Computed values

| Formula | Symmetry | System | Theory | Result | experiment |
|---|---|---|---|---|---|
| K2TlTaS4 | P-421c | no spin | r2SCAN+rVV10 | atomic volume 28.2 Å³ per atom | - |
| magnesium antimonate | P312 | - | r2SCAN meta-GGA | electron effective mass m* 0.26 m₀ | - |
| LaLiS₂ | R-3m | - | r2SCAN+rVV10 | pressure coefficient of the mean refractive index 23.11 10⁻³ per GPa; max. stress optical coefficient (SOC) 10.53 per TPa; maximum acousto-optic figure of merit M2 for longitudinal waves 47.91 10⁻¹⁵ s³/kg; maximum n⁷p²/(ρv) for Brillouin scattering 681 10⁻⁹ m² s/kg | - |
| PdCu₂Cs₄S₆ | C2/m | - | r2SCAN meta-GGA | theoretical direct gap Eg^dir 0.82 eV | - |
| TlKO₂ | R-3m | - | r2SCAN+rVV10 | formation energy per atom -1.25 eV per atom | - |
| thallium(I) orthoborate | P6₃/m | - | r2SCAN meta-GGA | electron DOS mass 0.39 m₀; electron effective mass in the lightest direction 0.35 m₀; effective electron mass mn* in the direction of largest mass 0.49 m₀; energy separation to the next conduction band at the CBM 0.25 eV; hole DOS mass 2.63 m₀; smallest principal effective mass of holes 1.22 m₀ | - |
| Zr6ReBi2 | P-62m | - | DFT (PBEsol) | net magnetization 0.00 Bohr magnetons per atom | - |
| Be₂BO₅Cl | C2 | - | r2SCAN, of the electrons alone, at long wavelengths | n_max − n_min 0.194; refractive index (RI) 1.614 | - |
| Nb₂SrBa₃O₉ | P6₃/m | - | r2SCAN+rVV10 | net magnetization 0.00 Bohr magnetons per atom | - |
| La3InAl2H18 | P-3 | temperature: 300, bands: hse06, carriers: holes, doping: 19 | strained cells' stresses (r2SCAN) | longitudinal elastic modulus (AMSET input) 115 GPa | - |
| AuK₂Sb | Cmcm | - | DFT (PBEsol) | net magnetization 0.00 Bohr magnetons per atom | - |
| Hf3HgB4 | P-6m2 | - | r2SCAN meta-GGA | formation energy per atom -0.83 eV per atom | - |
| AuPt | P4/nmm | - | phonons alone in r2SCAN, at 300 K | mean free path of conduction electrons at 300 K with the r2SCAN meta-GGA 12.8 nm | - |
| CaPd2P2 | I4/mmm | - | r2SCAN+rVV10, from the optical spectrum | intraband plasma energy ħω_p 5.12 eV | - |
| AlB2-type titanium diboride | - | - | r2SCAN meta-GGA | mass density 4.52 g/cc; energy relative to the most stable decomposition products -258 meV per atom; cohesive energy Ec 6.80 eV per atom; N(EF) 0.12 per eV per atom | density 4.5 g/cm³ (whisker), cohesive energy 6.29 eV per atom (298 K) |
| Re₃Nb₃Si₂B | P-6 | - | r2SCAN meta-GGA | formation energy per atom -0.55 eV per atom | - |
| chromia | R-3c | - | r2SCAN+U+rVV10 | net magnetization 0.00 Bohr magnetons per atom | - |
| zinc-blende ZnS | F-43m | - | HSE06 hybrid DFT | theoretical band gap 3.37 eV | band gap 3.6 eV (sphalerite, at Γ) |
| Be₃NiFe | Cmcm | - | r2SCAN meta-GGA | largest atom-resolved magnetic moment 2.02 μB; saturation magnetization 0.00 T; absolute spin polarisation at the Fermi level 0.0 %; energetic preference for ferromagnetism over the lowest-lying alternative ordering -72 meV per magnetic atom | - |
| LaKSiS₄ | P2₁ | - | DD-r2SCANH with spin-orbit coupling | theoretical band gap 4.61 eV | - |
| Pd₃Ca₂Ge₄ | Cmce | - | r2SCAN meta-GGA | mass density 6.94 g/cc; energy relative to the most stable decomposition products 93 meV per atom; cohesive energy Ec 4.17 eV per atom; N(EF) 0.45 per eV per atom | - |
| LaBr3(ClO2)2 | C2/m | - | evGW0 from PBE | evGW0 direct band gap 4.05 eV | - |
| Be₂Tc | Fd-3m | - | r2SCAN meta-GGA | theoretical band gap 0.00 eV | - |
| Bi₂Sn₂K₅H₃ | P3m1 | - | r2SCAN with spin-orbit coupling | ΔE_valley (VBM, r2SCAN) 0.000 meV | - |